First-principles data

According to PET-OMAD-S (machine-learned potential), Ba₄Sr₃Ca₂ (space group C2/m) has a heat of formation of 0.0 eV per atom.
According to PBEsol+DMFT, an I substitutional on Cl (ICl) (site 1 of 2) in Cs₂NiBrCl₅ (space group I4mm) (20% I substitution) has a maximum long-time d-shell magnetic moment in the paramagnetic phase of 0.000 Bohr magnetons and a largest equal-time local magnetic moment of any d shell of 0.952 Bohr magnetons.
According to r2SCAN+D3(BJ), an isolated sheet of HfSnS₄ (space group C2/c) (thickness of 2 layers) (remark: doubtful) has a reciprocal of the direction-averaged inverse hole effective mass of 0.726 m_0.
According to rVV10, a neutral missing Li atom (VLi) in Li₂HOCl (space group P4mm) (periodic cell with 40 atoms) has a net μ_spin per cell of 1 Bohr magnetons.
At the r²SCAN level, a neutral missing Te atom (VTe) (site 3 of 5) in Ti₃Te₅ (space group P1̄) (periodic cell with 32 atoms) shows a mean outward displacement of first-shell atoms from the defect site of 0.269 Å and a largest displacement of a host atom of 0.374 Å.
At the BEEF-vdW level, a substitutional Mg impurity (MgCr) (12-fold site) in chromium (Cr) (space group Pm3̄n) (6.25% Mg substitution) shows a DOS near EF (about ±0.4 eV) of 1.027 states/eV per atom.
According to r²SCAN, a Co substitutional on Ti (CoTi) in TiCr₂ (space group Fd3̄m) (1 of 8 replaced) has a unit-cell parameter a of 6.792 Å, an avg. dopant–NN distance (16 neighbors) of 2.834 Å and a volume change per atom of -1.370 %.
According to MS-B86bl, a slab cut parallel to the (010) plane of Ta₅Ru (t_film ≈ 14 Å, surface ∥ parent {110}_cubic, outermost Ta → Nb) has a workfunction of 4.4 eV.
At the HSE level, a neutral vanadium-on-Fe antisite in V₂MoFe (space group P4/mmm) (32-atom host supercell, chemical potentials taken from the elemental phases) (remark: doubtful: it includes the strain energy of another functional's geometry) shows a ΔEf of -1.1 eV.
At the GGA-PBEsol level, a Mo substitutional on Ir (Mo_Ir) in tetragonal VIr (1 of 16 replaced) shows an energy of substitution of 1.3 eV.
At the rev-vdW-DF2 level, the (010) HfZr₃N₂ surface (space group Amm2) (15.2 Å thin film) (remark: doubtful: it includes the strain energy of another functional's geometry) shows a surface formation energy of 2.3 J/m^2.
According to optB88-vdW, the (010) facet of barium carbide (BaC₂) (space group C2/c) (4.7 Å thin film) (remark: doubtful: it includes the strain energy of another functional's geometry) has a surface formation energy of 0.7 J/m^2.